Within SevenNet-0 (machine-learned potential), SrNiSnN (P4/nmm) is found to have a frequency of the lowest Γ-point optical mode (negative values denote imaginary frequencies) of 51.70 cm-1.
cubic Sr3AsBr3 (Pm-3m) (keeping the Sr3SbBr3 lattice) was studied in r2SCAN meta-GGA, where its frequency of the lowest Γ-point optical mode (negative values denote imaginary frequencies) equals 40.70 cm-1.
rhombohedral AlZnAsS (R3m) (+3% (10-10) biaxial strain, out-of-plane dimension fixed) was studied in r2SCAN meta-GGA, where its frequency of the lowest Γ-point optical mode (negative values denote imaginary frequencies) equals 77.34 cm-1, its average high-frequency dielectric constant equals 6.872 and its orientationally averaged refractive index in the long-wavelength limit equals 2.622.
Within DFT (PBEsol), orthorhombic CoPS (Pmn2_1) is found to have a frequency of the lowest Γ-point optical mode (negative values denote imaginary frequencies) of 197.8 cm-1.
Sc3ZnAl2 (P4/mmm) was studied in PET-MAD-S 1.6 (machine-learned potential), where its frequency of the lowest Γ-point optical mode (negative values denote imaginary frequencies) equals 121.1 cm-1.
tetragonal SnAu2Sc (I4/mmm) was studied in rev-vdW-DF2, where its frequency of the lowest Γ-point optical mode (negative values denote imaginary frequencies) equals 77.56 cm-1.
Within DFT (PBEsol), monoclinic AgInCu (P2_1/m) is found to have a frequency of the lowest Γ-point optical mode (negative values denote imaginary frequencies) of 62.97 cm-1.
Within PET-MAD-S 1.6 (machine-learned potential), rhombohedral PbIn2BaCl6 (R3) (keeping the SrIn2PbCl6 lattice) is found to have a frequency of the lowest Γ-point optical mode (negative values denote imaginary frequencies) of 24.19 cm-1.
Ta4N3 (I4/mmm) (+1.6% uniaxial strain along [001]) was studied in r2SCAN meta-GGA, where its frequency of the lowest Γ-point optical mode (negative values denote imaginary frequencies) equals 37.81 cm-1.
tetragonal Al3Si2N3O4 (I-4m2) was studied in MACE-MPA-0 (machine-learned potential), where its frequency of the lowest Γ-point optical mode (negative values denote imaginary frequencies) equals -260.4 cm-1.
Within r2SCAN meta-GGA, orthorhombic Sc4As3S (Cmmm) (keeping the Sc4As3Se lattice) is found to have a frequency of the lowest Γ-point optical mode (negative values denote imaginary frequencies) of 114.5 cm-1.
rock-salt CdS (Fm-3m) (+4.5% [001] uniaxial strain) was studied in PET-OMAD-S (machine-learned potential), where its frequency of the lowest Γ-point optical mode (negative values denote imaginary frequencies) equals -30.70 cm-1.
Within EAM (force field), tetragonal AuPt5 (P4/mmm) is found to have a frequency of the lowest Γ-point optical mode (negative values denote imaginary frequencies) of 48.73 cm-1.
Within HISS, rhombohedral Fe2LiIO6 (R3) is found to have a frequency of the lowest Γ-point optical mode (negative values denote imaginary frequencies) of 18.11 cm-1.
Within HSE06 hybrid DFT, tetragonal Pt3Hf5 (P-4m2) is found to have a frequency of the lowest Γ-point optical mode (negative values denote imaginary frequencies) of 57.48 cm-1.
Within WC, tetragonal NaSrN (I4mm) is found to have a frequency of the lowest Γ-point optical mode (negative values denote imaginary frequencies) of -50.59 cm-1.